{"compound": "Ta2Se", "space_group": "P4/nmm, no. 129", "system": "Ge incorporated on the Ta sublattice (13-fold site), dopant: Ge, 12.5%", "method": "rVV10", "density of electronic states g(E) within roughly 0.4 eV on either side of the Fermi level [states/eV per atom]": 0.554}